First-principles data

With transition-state theory on HSE06-D3(BJ)//r²SCAN+rVV10, we obtain for the etch step (*Si)GeI3 + H(g) → *Si• + GeHI3(g) (H• breaking the last Ge-Si back bond, from the Ge side) on Si(111) with one H on each top Si atom (A = 1.15 nm² per surface cell) (remark: this method missed its lab check on barriers; semilocal DFT tends to lower or remove radicals' barriers) a base-10 logarithm of the forward rate per unoccupied site in s⁻¹, from the gas at 1 Torr, 25 °C of 1.4, a base-10 logarithm of the forward rate per unoccupied site in s⁻¹, from the gas at 1 Torr, 250 °C of 3.1 and a base-10 logarithm of the forward rate per unoccupied site in s⁻¹, from the gas at 1 Torr, 600 °C of 4.0.